First-principles data

α-PbO2-type polymorph of TiO2 with 2 substitutional Lu (Ti site) and 1 O vacancy per 12 TiO2 units, most stable arrangement identified, cell fully relaxed at 0 GPa
functional: PBEsol
remark: the same calculation in r2SCAN+rVV10 missed its lab check; the rutile cell can't hold a distortion that may lower it; the α-PbO2-type cell is partly reconstructed; these methods wrongly put other TiO2 phases below rutile; the α-PbO2-type cell's phonons weren't tested
E − E_rutile: -51.8 meV per formula unit

anatase TiO2 supercell of 12 formula units with 4 Ti replaced by Al and 2 O vacancies, most stable arrangement identified, cell fully relaxed at 0 GPa
functional: LDA
remark: the same calculation in r2SCAN+rVV10 missed its lab check; these methods wrongly put other TiO2 phases below rutile
E − E_rutile: -92.7 meV per formula unit

anatase TiO2 with 2 Sn for Ti in 8 formula units, one quasi-random cell, stress-free
functional: HSE06 on r2SCAN+rVV10 geometries
remark: the same calculation in r2SCAN+rVV10 missed its lab check; these methods wrongly put other TiO2 phases below rutile
E − E_rutile: -39.0 meV per formula unit

TiO2 (anatase, 16 f.u.) with 2 of the Ti sites occupied by Ga and 1 of the O sites vacant, most stable arrangement identified, cell fully relaxed at 0 GPa
functional: PBEsol
remark: the same calculation in r2SCAN+rVV10 missed its lab check; these methods wrongly put other TiO2 phases below rutile
E − E_rutile: -41.4 meV per formula unit

α-PbO2-type TiO2 with 1 Al for Ti and 1 F for O in 16 formula units, lowest arrangement found, stress-free
functional: r2SCAN+rVV10
remark: this method missed its lab check; these methods wrongly put other TiO2 phases below rutile; the α-PbO2-type cell's phonons weren't tested
E − E_rutile: -16.3 meV per formula unit

TiO2 (anatase, 8 f.u.) with 1 of the Ti sites occupied by Sr and 1 of the O sites vacant, most stable arrangement identified, cell fully relaxed at 0 GPa
functional: LDA
remark: the same calculation in r2SCAN+rVV10 missed its lab check; the anatase cell is probably only metastable; the anatase cell is partly reconstructed; these methods wrongly put other TiO2 phases below rutile
E − E_rutile: -92.7 meV per formula unit

Mg-doped anatase TiO2 with 1 Mg on the Ti sublattice and 2 H at interstitial sites per 16 f.u., most stable arrangement identified, cell fully relaxed at 0 GPa
functional: PBEsol
remark: the same calculation in r2SCAN+rVV10 missed its lab check; the rutile cell can't hold a distortion that may lower it; these methods wrongly put other TiO2 phases below rutile
E − E_rutile: -33.5 meV per formula unit

anatase TiO2 with 4 In for Ti and 4 Sb for Ti in 8 formula units, lowest arrangement found, stress-free
functional: r2SCAN+rVV10
remark: this method missed its lab check; these methods wrongly put other TiO2 phases below rutile
E − E_rutile: 277.8 meV per formula unit